Simulation summary

Calculations on a regular Si-Si bond with added F near the interface of SiO2 on relaxed Si0.5Ge0.5(001) (0.7 Å into the Si0.5Ge0.5 from interface 2) with r²SCAN (remark: one site in one model; shallow levels aren't counted; the passivant doesn't stay bonded at the defect) yield an equilibrium charge state with EF = E_VBM of Si₀.₅Ge₀.₅ of 1 e and a charge state with the lowest formation energy for EF at the CBM of Si₀.₅Ge₀.₅ of -1 e.

Calculations on the reaction Ru(tmm)(CO)3* → Ru(CO)3* + tmm* on Al/Ru-terminated RuAl(110) (tmm: trimethylenemethane) with rev-vdW-DF2 (remark: DFT didn't follow the whole path) yield a dTS(Ru-C), breaking bond of 2.21 Å, a magnitude of the TS imaginary frequency with the slab atoms held fixed of 45 cm-1, a net Bader charge of the adsorbate at the transition state of -1.89 e and a ZPE correction to the forward barrier of -0.09 eV.

With r²SCAN+rVV10, we obtain for the band of the bend of OH bonded to Si (the higher in wavenumber of 2 such; one mode per cell) at the reacting site after the step O-Ru(C5H5)* + H2O + H2O → O-Ru(OH)* + CpH + H2O (earlier: RuCp2 binds at O-H and loses Cp as CpH) on low-cristobalite SiO₂(101) (single-silanol coverage: 4.9 nm⁻²) (cell covering 1.6 square nanometres) (remark: such values missed their lab check in r2SCAN+rVV10; the product may have lower forms) a harmonic vibrational wavenumber ν̃ of 1087 cm-1 and a ν̃_harm with H replaced by ²H of 812 cm-1.

With HSE06 ΔSCF on r²SCAN geometries, we obtain for an In atom (with a share of the trapped electrons; neighbours O at 2.26, 2.32, 2.33 and 2.51 Å; nearest metal Zn at 2.93 Å; 1.63 Å from the defect) at an O vacancy (charge 0; the missing O was bonded to 1 In, 1 Ga and 1 Zn; nearest metals Zn at 1.5 Å, In at 1.6 Å, Ga at 2.6 Å, Ga at 3.3 Å and In at 3.7 Å) in amorphous InGaZnO₄ generated with a cooling rate of 3 K/ps (remark: not checked against measurements; a learned potential made the glass) an EB(In 3d) − ⟨EB(In 3d, defect-free film)⟩ of -0.38 eV.

Calculations on HO₂⁻ oxidation of the Si–H bond in SiH₂(NH₂)-H in water (cluster model of H-rich nitride or polysilazane) (1 M etchant, +3 explicit H2O, multi-step oxidation) with DLPNO-CCSD(T)/CBS//B3LYP-D4 plus ωB97M-V/SMD solvation (remark: this method missed its lab check; the change with temperature is unreliable; probably overstates the barrier, as another protonated group would leave first) yield a log10 of the per-bond transition state theory rate in s⁻¹ at 80 °C in 1 M etchant of 3.8.

Calculations on [Hf(C₂O₄)₂(OH)(H₂O)₂]⁻(aq) (pentagonal bipyramidal, singlet, ligand bound by 4 carboxyl O; ligand, in any protonation state: oxalate) with ωB97M-V/SMD//B3LYP-D4 with 12 explicit outer waters yield a net IAO charge on the outer-sphere waters of -0.03 e.

With r²SCAN+rVV10, we obtain for the band of the C-H stretch of CH3 bonded to N (one mode per cell) at the reacting site after the step Hf(NMe2)4 → Hf(NMe2)3* + NMe2* on bare GaN(101̄0) surface (cell covering 1.0 square nanometres) (remark: the product may have lower forms) a harmonic vibrational wavenumber ν̃ of 3092 cm-1, an anharmonicity-corrected wavenumber (Morse model) of 2965 cm-1 and a ν̃_harm with H replaced by ²H of 2284 cm-1.

With PBEsol on r²SCAN+rVV10 geometries, we obtain for Y substituting for Hf at the 180° domain wall on (010) in ferroelectric orthorhombic (Pca2_1) HfO₂ (tetragonal pattern preserved, polar layers aligned, ε = +1% biaxial ⊥ polar axis, q = -1, site (0, 0, 0) in the non-polar parent cell, 53 Å² of wall per defect) (remark: not checked against measurements; uncorrected for its images' field, which can attract the wall) a defect binding energy at the domain wall, where positive values favour binding of 0.018 eV and an absolute value of the defect energy difference between the two domains of 0.000 eV.

Calculations on the etch step (*Ge)GeH2(OH) + HCl(g) → *GeH + GeH2Cl(OH)(g) (HCl breaking the last Ge-Ge back bond) on hydrogen-terminated germanium (111) with one Ge-H bond per top-layer atom (computational cell spanning 1.25 nm² in the surface plane) with RPBE//r²SCAN+rVV10 (remark: r2SCAN+rVV10 missed its lab check on barriers) yield a barrier height ΔE‡ above the adsorbed pre-reaction complex of 1.76 eV, an ETS (relative to separated reactants) of 1.63 eV and a ΔE‡_rev (adsorbed products → TS) of 1.89 eV.

Calculations on the reaction O-ZnCl* + H2O → O-Zn(OH)* + HCl (co-reactant's ligand exchange; following O-H* + ZnCl2 → O-ZnCl* + HCl; the grafted Zn is bonded to one O and one OH of the surface) on hydroxylated (110) face of rutile SnO₂ with 4.7 terminal OH and 4.7 bridging OH per nm² (cell cross-section 1.29 nm² parallel to the surface) with r²SCAN+rVV10 (remark: not checked against measurements; sensitive to the slab's thickness) yield an E_ads of the unreacted molecule (negative = bound) of -1.18 eV and an E_rxn at the most stable site found (separated products vs. separated reactants) of 1.05 eV.

With r²SCAN, we obtain for Ti on Hf's site next to interstitial H in HfSiO4 (I41/amd) (charge +1, atom: Si with 4 O at 1.60 to 1.71 Å, 2.2 Å from the defect) a Si Bader charge q (ground state) of 3.18 e and a change in Si Bader charge relative to the perfect crystal of -0.01 e.

Calculations on a C atom (in CH3O; bonded to 3 H and O) of the adsorbed product of the step MeOH → OMe* + H* (MeOH dissociates at a bond to H) on bare InAs(110) surface (0.64 nm⁻² coverage) with PBEsol ΔSCF on r²SCAN+rVV10 geometries (remark: its lab check passed, but had no case like this; the product may have lower forms) yield a C 1s core ionization energy (relative to the vacuum level of the surface with no adsorbate, calibrated using one experimental peak) of 289.97 eV.

Calculations on the band of the symmetric C-H stretch of CH3 bonded to N (3 modes per cell) at the reacting site before the step N-Hf(NH2)(NMe2)2* + NH3 → N-Hf(NH2)2(NMe2)* + HNMe2 (earlier: Hf(NMe2)4 binds at N-H and loses NMe2 as HNMe2, then NH3 replaces the grafted group's NMe2 with NH2, releasing HNMe2) on β-Si3N4(0001) with 6.0 NH2 and 6.0 NH per nm² (1.5 nm² cell) with GGA-PBEsol yield a mean internuclear distance r of the bonds taking part in the stretch of 1.115 Å.

With HSE06 on r²SCAN geometries, we obtain for diamond-structure Ge (Fd-3m) in which S replaces 0.781% of the atoms (N_S = 3.4×10²⁰ cm⁻³) (periodically doped with neutral impurities, r2SCAN cell parameters from before doping, excluding SOC, CB edge read at the L point) (remark: not checked against measurements; its carriers are neither clearly free nor bound) an Ec(Γ) − E_CBM in the undoped host of -0.041 eV, a Δ(EΓ − Ec) of the Γ conduction valley on doping of 0.033 eV, an EΔ − E_CBM (undoped, valley at k = 0.81 kX) of 0.322 eV and a dopant-induced change in the offset from the band edge of the conduction valley at 0.81 of the Γ–X line of 0.045 eV.

Calculations on Rh on Ta's site in Ta3N5 (Cmcm) (on the 8f site with 6 N neighbours at a mean 2.09 Å) with DD-RSH-CAM (remark: less sure for a partly filled d or f shell; a charge may not be stable; an unsure finite-size correction) yield a (+5/+4) level relative to the valence band maximum of 0.24 eV and a (+5/+4) level's depth below the conduction band minimum of 2.07 eV.

Calculations on Ga on Zn's site next to N on O's site in wurtzite ZnO (P63mc) (in its lowest form at each charge) with DD-r²SCAN (remark: not checked against measurements) yield a relaxation volume in charge state 0 of -0.3 Å3, a biaxial strain coefficient of the formation energy, (001) plane, tensile strain positive, charge state q = 0 of 6 meV/%, a dE_f/dε for uniaxial stress ∥ [100] (ε > 0 in tension, q = 0, min. over orientations) of 1 meV/% and a rate of change of the formation energy with uniaxial-stress tensile strain along [100], q = 0, highest value over orientations of 3 meV/%.